SCAN+rVV10 predicts that an I substitutional on Te (I_Te) (next to 3 K, 1 Sc and 2 Y) in K2 Sc1 Te4 Y1 in P2/m, monoclinic (1 of 16 replaced) (remark: doubtful: it includes the strain energy of another functional's geometry) has an energy of substitution of 0.19 eV. MACE-MPA-0 (machine-learned potential) predicts that a neutral Ge vacancy in Sr4GeSeI2 in P2/m (32-atom cell, from the pure elements) has an energy of formation of 2.25 eV. LDA gives the (001) surface of Ga2Al3N5 in I4/mmm (10.3 Å film) an ionisation energy of 5.05 eV. r2SCAN predicts that the (010) Co1 Ni2 Se4 surface in C2/m, monoclinic (9.0 Å thin film) has a calculated bandgap energy of 0.00 eV. HSE06 predicts that the (11-20) Ag1 C2 Li1 surface in P-6m2, hexagonal (3.8 Å thin film) has an ionisation energy of 6.99 eV. SOGGA11 predicts that Ag1 Mn2 Pt1 in F222, orthorhombic has a net magnetic moment μ of 2.07 μB/atom. AM05 gives a neutral Si-site vacancy (V_Si) (site 3 of 7) in Ge2 Si7 Sn3 in Cm, monoclinic (supercell of 36 atoms) a N(E) within ~0.4 eV of E_F of 0.125 states/eV per atom. PBEsol+DMFT gives the (101) surface of BaFe2Se4 in I4/m (8.6 Å film) (remark: not the ground state) a calculated bandgap energy of 0.00 eV.